r2SCAN run on Ir2O2F3 (space group C2/c), (110) surface, 8.7 Å thick finished: workfunction = 5.7 eV